SnPbSi2CGe3 [Pm]; LAK (remark: doubtful: it includes the strain energy of another functional's geometry); energy of mixing ΔE_mix (reference states: SnSi3CGe3 and SnPb3CGe3, both in space group Amm2) 39.24 meV/atom